Computed values

formula  system  method  remark  result
bare a-InGaZnO$_4$  B atom (in BCl2; bonded to 2 Cl, and to O of the surface) of reacted BCl3 (split into BCl2 (on O and Zn) and Cl (on Ga)), coverage 0.86 per nm²  HSE06 ΔSCF on r2SCAN+rVV10 geometries  its lab check passed, but had no case like this; one small patch, and a learned potential made the glass; other products may be lower  BE(B 1s) relative to E$_{vac}$ of the surface prior to adsorption (single-line experimental calibration) 198.98 eV
β-Si3N4(0001) with 6.0 NH2 and 6.0 NH per nm²  B atom (in BCl2; bonded to 2 Cl, and to N of the surface) of the adsorbed product of the step N-H* + BCl3 → N-BCl2* + HCl, coverage 0.67 per nm²  r2SCAN ΔSCF on r2SCAN+rVV10 geometries  its lab check passed, but had no case like this; the product may have lower forms; less sure, as electrons probably drifted into a level that the hole pulls down  BE(B 1s) relative to E$_{vac}$ of the surface prior to adsorption (single-line experimental calibration) 196.22 eV
hydroxylated m-HfO$_2$($\bar{1}$11) with terminal and bridging OH coverages of 2.3 and 2.3 nm⁻²  B atom (bonded to 3 Cl, and to O of the surface) of intact adsorbed BCl3, coverage 0.76 per nm²  PBEsol ΔSCF on r2SCAN+rVV10 geometries  its lab check passed, but had no case like this; a bond of the surface opens  BE(B 1s) relative to E$_{vac}$ of the surface prior to adsorption (single-line experimental calibration) 197.86 eV
bare C54-TiSi2(001)  B atom (bonded to 4 H and B, and to Ti of the surface) of intact adsorbed B2H6, coverage 0.64 per nm²  PBEsol ΔSCF on r2SCAN+rVV10 geometries  its lab check passed, but had no case like this; the thin slab distorts; the surface is metastable, as it has a lower form; at best metastable, as a reacted form is lower  B 1s XPS peak position on a Fermi-referenced binding-energy scale calibrated with one measured line 190.01 eV